crystal  space group  system  theory  remark  surface energy per unit area [J/m²]  measured
rhombohedral HfTaC2(10-10) slab  R-3m  t_film = 5.6 Å  PBE  -  3.65  -
cubic CuSe2(001) slab  Pa-3  t_film = 6.0 Å  PBE  doubtful: it includes the strain energy of another functional's geometry  0.07  -
monoclinic CaLaCu4Ge4(010) slab  C2/m  t_film = 4.2 Å  PET-OMAD-S (machine-learned potential)  -  1.18  -
rock salt InN(110) slab  -  t_film = 6.6 Å  optB86b-vdW  doubtful: it includes the strain energy of another functional's geometry  1.70  -
Hf2Au  I4/mmm  (001) surface, 5.9 Å film  PBE  -  2.71  -
orthorhombic ordered NiGe0.5Si0.5(010) slab  Pmc21  t_film = 5.7 Å  MACE-MPA-0 (machine-learned potential)  -  1.85  -
GaP(110) slab  -  t_film = 11.7 Å  WC  doubtful: it includes the strain energy of another functional's geometry  0.91  surface energy = 1.5 J/m² (single crystal, (110) face, indentation bend fracture)
trigonal GaAl2As3(11-20) slab  P3m1  t_film = 10.1 Å  r2SCAN  -  0.82  -
tetragonal Ti2Ag(101) slab  I4/mmm  t_film = 11.4 Å  MACE-MPA-0 (machine-learned potential)  -  1.66  -
orthorhombic AuCuSn2(010) slab  Pnnm  t_film = 7.2 Å  LDA  -  0.88  -
monoclinic Sc2TiSiO7(010) slab  Cm  t_film = 13.0 Å  PW91  doubtful: it includes the strain energy of another functional's geometry  1.28  -
Fe2P-type Pd2Si(10-10) slab  -  t_film = 16.8 Å  r2SCAN  doubtful: it includes the strain energy of another functional's geometry  1.55  -
beta-KBiS2(10-10) slab  -  t_film = 3.6 Å  r2SCAN  -  0.47  -
MgZnTe2  R3m  (11-20) surface, 6.6 Å film  PBEsol  -  0.35  -
tetragonal NaAlSi(100) slab  P4/nmm  t_film = 6.1 Å  r2SCAN  doubtful: it includes the strain energy of another functional's geometry  0.77  -
orthorhombic HfTaNbC3(010) slab  Imm2  t_film = 9.0 Å  r2SCAN  -  1.61  -
HfZr3  P63/mmc  (0001) surface, 10.2 Å film  MACE-MPA-0 (machine-learned potential)  -  1.51  -
tetragonal K5Sr2As3(100) slab  I4/mmm  t_film = 8.1 Å  PET-OMat-S+D3(BJ) (machine-learned potential)  -  0.49  -
In3AsSb2  I-4m2  (100) surface, 9.0 Å film  PET-OMat-S (machine-learned potential)  -  0.37  -
hcp Sc(0001) slab  -  t_film = 20.6 Å  LDA  doubtful: it includes the strain energy of another functional's geometry  1.41  -
cubic SnOS(001) slab  P213  t_film = 8.6 Å  PBEsol  -  0.66  -
chalcopyrite CuAlTe2(110) slab  -  t_film = 8.6 Å  PET-OMAD-S (machine-learned potential)  -  0.37  -
sinoite (Si2N2O)  -  (010) surface plane, t_film = 8.2 Å  LDA  -  2.36  -
Fe3CoPdNi  Amm2  (010) surface, 5.6 Å film  PBE  -  2.12  -